Calculations on Mo2Ga3Al4 [C2/m] with r2SCAN yield an electronic density of states at the Fermi level N(E_F) of 0.30 per eV per atom.
With r2SCAN, we obtain for the Zr-Ru compound Zr₁₃Ru₂ [P1̄] an electronic density of states at the Fermi level N(E_F) of 1.01 per eV per atom.
Calculations on SrPd4In6 [I-42m] with r2SCAN yield an electronic density of states at the Fermi level N(E_F) of 0.52 per eV per atom.
With r2SCAN, we obtain for CaLa2Ga6 [P6/mmm] an electronic density of states at the Fermi level N(E_F) of 0.46 per eV per atom.